Q: What does GGA-PBEsol give for Sc2InN (Cmcm)?
A: The elastic Debye temperature θD is 475.0 K.

Task: estimate the PET-OMat-S (machine-learned potential) result for monoclinic AlGa4N3P2 (C2, No. 5).
Answer: elastic Debye temperature θD 538.3 K

Task: estimate the GGA-PBEsol result for monoclinic W2Ta2C3Si (C2/m, No. 12).
Answer: elastic Debye temperature θD 342.3 K

Task: estimate the HSE06 hybrid DFT result for monoclinic RhKSeS (C2/m, No. 12).
Answer: elastic Debye temperature θD 322.1 K